{"formula": "amorphous InZnO_x (In/Zn = 2/1)", "case": "O atom (bonded to 3 In at 2.03 to 2.18 Å), defect-free, melt-quenched sample 5", "xc": "r2SCAN with semicore states", "remark": "such values missed their lab check; a learned potential made the glass", "C_Q(¹⁷O) [MHz]": 2.60}
{"formula": "amorphous GaZnO_x (Ga/Zn = 1/5)", "case": "O atom (bonded to 3 Ga at 1.87 to 1.92 Å), defect-free, melt-quenched sample 7", "xc": "r2SCAN with semicore states", "remark": "such values missed their lab check; a learned potential made the glass", "C_Q(¹⁷O) [MHz]": 4.43}
{"formula": "amorphous GaZnO_x (Ga/Zn = 1/2)", "case": "O atom (bonded to 2 Ga and 2 Zn; 2.99 Å from the defect) at an O vacancy (charge 0; the missing O was bonded to 3 Ga; nearest metals Ga at 1.4 Å, Ga at 1.7 Å, Ga at 2.4 Å, Zn at 3.4 Å and Zn at 3.7 Å)", "xc": "DFT-r2SCAN", "remark": "such values missed their lab check; a learned potential made the glass; includes a lasting rearrangement of the glass", "C_Q(¹⁷O) [MHz]": -3.43, "electric-field-gradient (EFG) asymmetry η": 0.39}
{"formula": "amorphous InGaO_x (In/Ga = 1/2)", "case": "O atom (bonded to 3 Ga; 2.31 Å from the defect) at an O vacancy holding two H (charge 0; as two H on metals; the missing O was bonded to 2 Ga; nearest metals Ga at 1.7 Å, Ga at 1.9 Å, Ga at 2.6 Å, In at 3.4 Å and In at 3.5 Å)", "xc": "HSE06 on r2SCAN geometries", "remark": "such values missed their lab check; a learned potential made the glass; includes a lasting rearrangement of the glass", "C_Q(¹⁷O) [MHz]": 4.83}
{"formula": "amorphous GaZnO_x (Ga/Zn = 5/1)", "case": "O atom (bonded to 3 Ga and 1 Zn; 3.37 Å from the defect) at interstitial H (charge -1; as a hydroxyl; nearest metals Zn at 2.2 Å, Ga at 2.6 Å, Ga at 2.7 Å, Ga at 2.8 Å and Ga at 2.9 Å)", "xc": "LAK on r2SCAN geometries", "remark": "such values missed their lab check; a learned potential made the glass; metals trap two of the electrons; includes a lasting rearrangement of the glass", "C_Q(¹⁷O) [MHz]": -3.05}
{"formula": "a-Ga2O3", "case": "O atom (bonded to 3 Ga at 1.86 to 1.96 Å), defect-free, melt-quenched sample 7", "xc": "LAK on r2SCAN geometries", "remark": "such values missed their lab check; a learned potential made the glass", "C_Q(¹⁷O) [MHz]": 4.79}
{"formula": "amorphous InZnO_x (In/Zn = 5/1)", "case": "O atom (bonded to 4 In at 2.11 to 2.31 Å), defect-free, melt-quenched sample 5", "xc": "r2SCAN with semicore states", "remark": "such values missed their lab check; a learned potential made the glass", "C_Q(¹⁷O) [MHz]": 2.63}
{"formula": "amorphous In-Ga oxide (In:Ga = 1:5)", "case": "O atom (bonded to 3 Ga at 1.81 to 1.88 Å), defect-free, quenched sample 8", "xc": "LAK on r2SCAN geometries", "remark": "such values missed their lab check; a learned potential made the glass", "C_Q(¹⁷O) [MHz]": 5.50}